[r²SCAN+rVV10] m-ZrO₂ (100) slab in vacuum (P21/c, 4 cation layers), zero adsorbate coverage (remark: this method missed its lab check): change from the bulk in the spacing between cation layers 1 and 2 (counted from the surface, mean of both faces) = -2.3 %, change from the bulk in the spacing between cation layers 2 and 3 (counted from the surface, mean of both faces) = 0.5 %
[r²SCAN+rVV10] isolated slab with 8 metal-atom layers built from bulk P42/nmc HfO₂ in the (112) orientation, indexed with a = 3.6 Å, b = 3.6 Å, c = 5.2 Å, coverage of 1 H₂O per 36 Å² on each surface (remark: not checked against measurements; it may have no barrier to the lower form; sensitive to the arrangement of H; only metastable): change from the bulk in the spacing between cation layers 1 and 2 (counted from the face with the higher vacuum level) = -8.3 %, change from the bulk in the spacing between cation layers 2 and 3 (counted from the face with the higher vacuum level) = 3.6 %, change from the bulk in the spacing between cation layers 3 and 4 (counted from the face with the higher vacuum level) = 0.6 %, change from the bulk in the spacing between cation layers 4 and 5 (counted from the face with the higher vacuum level) = -0.3 %, change from the bulk in the spacing between cation layers 5 and 6 (counted from the face with the higher vacuum level) = 0.7 %, change from the bulk in the spacing between cation layers 6 and 7 (counted from the face with the higher vacuum level) = 3.8 %
[r²SCAN+rVV10] m-Hf₀.₅Zr₀.₅O₂ (010) slab in vacuum (P21/c, 3 cation layers), interleaved Hf and Zr atomic planes, adsorbate-free (remark: this method missed its lab check; it may have no barrier to the lower form; only metastable): change from the bulk in the spacing between cation layers 1 and 2 (counted from the face with the higher vacuum level) = -0.5 %, change from the bulk in the spacing between cation layers 2 and 3 (counted from the face with the higher vacuum level) = 1.4 %